First-principles data

[HSE06 hybrid DFT] NiAuIn4 in P4/mmm (remark: doubtful: it includes the strain energy of another functional's geometry): energy of formation = -0.2 eV per atom